Computed values

Task: estimate the PET-OMAD-S (machine-learned potential) result for BaCaBi2Sb2 [Cm].
Answer: volume 33 Å³/atom

Task: estimate the PET-OMAD-S (machine-learned potential) result for InGa₃Al₂N₆ [Cm, #8] (under biaxial strain of +2% in the (001) plane).
Answer: volume 12 Å³/atom